Calculated properties

* GaAlO$_3$ (No. 148), nitrogen incorporated on the oxygen sublattice, doped with 16.7% nitrogen: GGA-PBEsol lattice constant a 4.945 Å, lattice constant c 13.31 Å, mean distance from the doped site to its 4 nearest neighbours 2.004 Å, change in volume per atom 2.299 %